Calculated properties

Calculations on Br2 O2 Os1 in I4/mmm, No. 139 with r²SCAN+rVV10 yield a sizes of spin moments (with spin-orbit coupling, Os) of 0.13 μB. Calculations on Ge2 Np1 O8 Y1 in I-4m2, No. 119 with DFT (r2SCAN) yield a sizes of spin moments (with spin-orbit coupling, Np) of 1.69 μB and a net spin moment (with spin-orbit coupling) of 1.84 μB per formula unit. With r²SCAN+U, we obtain for PbCuNiF6 in P-31c a sizes of spin moments (with spin-orbit coupling, Cu) of 0.78 μB and a sizes of spin moments (with spin-orbit coupling, Ni) of 1.74 μB. With DFT (r2SCAN), we obtain for C2 Eu1 O6 Tl1 in C2/c, No. 15 a sizes of spin moments (with spin-orbit coupling, Eu) of 6.00 μB and a net spin moment (with spin-orbit coupling) of 5.98 μB per formula unit. Calculations on Mn3NiPt4 in Cmmm with DFT (r2SCAN) yield a sizes of spin moments (with spin-orbit coupling, Mn) of 3.96 μB, a sizes of spin moments (with spin-orbit coupling, Ni) of 0.85 μB and a net spin moment (with spin-orbit coupling) of 5.17 μB per formula unit. With DFT (r2SCAN), we obtain for Ir4 Ni1 Rh4 in I4/mmm, No. 139 a sizes of spin moments (with spin-orbit coupling, Ni) of 0.36 μB. Calculations on Al1 F6 Mn1 Tl1 in P312, No. 149 with r²SCAN+U yield a sizes of spin moments (with spin-orbit coupling, Mn) of 4.27 μB and a net spin moment (with spin-orbit coupling) of 5.00 μB per formula unit. Calculations on Rb5PdPoO2 in P4/mmm with r²SCAN+rVV10 yield a sizes of spin moments (with spin-orbit coupling, Pd) of 0.44 μB and a sizes of spin moments (with spin-orbit coupling, O) of 0.23 μB. Calculations on Cu5 Ni1 Pt6 in P2/m, No. 10 with DFT (r2SCAN) yield a sizes of spin moments (with spin-orbit coupling, Ni) of 1.09 μB, a sizes of spin moments (with spin-orbit coupling, Pt) of 0.13 μB and a net spin moment (with spin-orbit coupling) of 1.92 μB per formula unit. Calculations on Au1 Na1 Pa1 Te3 in P21/m, No. 11 with r²SCAN+rVV10 yield a sizes of spin moments (with spin-orbit coupling, Pa) of 0.93 μB. Calculations on I6 O18 Rb2 Rh1 in R-3, No. 148 with DFT (r2SCAN) yield a sizes of spin moments (with spin-orbit coupling, Rh) of 0.51 μB. Calculations on Zn2WMoO6 in P21/c with r²SCAN+U yield a sizes of spin moments (with spin-orbit coupling, W) of 0.49 μB, a sizes of spin moments (with spin-orbit coupling, Mo) of 1.74 μB and a net spin moment (with spin-orbit coupling) of 3.97 μB per formula unit.